N2W in P-6m2, (0001) surface; r2SCAN; work function: 6.72 eV
BaGe in P212121; r2SCAN; density: 5.35 g/cm³; energy above competing phases: 50 meV/atom; cohesive energy: 3.63 eV/atom
Co8Ir15Zn9 in P3m1; r2SCAN; energy of formation: -0.09 eV per atom
GeIn2Ni2 in P-3m1, (11-21) surface, NM calculation; r2SCAN; surface energy: 0.83 J/m²
Be4CoSi in F-43m; PBEsol; density: 4.08 g/cm³; energy above competing phases: 12 meV/atom; states at Fermi level: 0.29 per eV per atom
Lu4O12Zr3 in P-1; r2SCAN+rVV10; volume: 12.7 Å³ per atom
monoclinic BaBiO3 in C2/m, (1 1 -1) surface; r2SCAN (remark: perhaps lowered by a distortion); surface energy: 0.52 J/m²
Ca2Mn2O5 in Pbam; r2SCAN+U; energy of formation: -2.62 eV per atom
CsAlW2O8 in P-3m1; r2SCAN; electron self-trapping energy: 1.04 eV; depth of the self-trapped electron's level: 2.48 eV; depth of the level of an electron self-trapped on W: 2.48 eV
NbSe8Ti4 in P-3m1; HSE06; theoretical band gap: 0.00 eV
Fe4SiSb in P4/mmm; r2SCAN; net moment: 0.00 μB per atom
YNi4P4 in P4/mmm, (101) surface, no spin; r2SCAN; surface energy: 1.18 J/m²